GaZn$_4$Au$_3$La$_2$ (P-4m2), In-on-Zn substitution (InZn) (site 1 of 3), 1 in 16 by HSE06 → density of states within about 0.4 eV of the Fermi energy 0.507 states/eV per atom